First-principles data

Calculations on an O atom (bonded to 1 In and 2 Ga; 2.84 Å from the defect) at an O vacancy holding two H (charge 0; as two H on metals; the missing O was bonded to 1 Ga and 3 Zn; nearest metals Zn at 1.7 Å, Zn at 1.9 Å, Zn at 2.5 Å, Ga at 3.1 Å and In at 3.4 Å) in amorphous InGaZnO4 with LAK on r2SCAN geometries (remark: such values missed their lab check; a learned potential made the glass) yield a ¹⁷O QCC (C_Q) of 5.46 MHz.